Simulation summary

r²SCAN predicts that the N-C pair (NO–CO) in monoclinic zirconium oxide (net charge +3, oxygen site of coordination number 3, defect symmetry C1) has a C-N bond distance at the defect site of 1.177 Å and a total spin magnetic moment of 0 μB.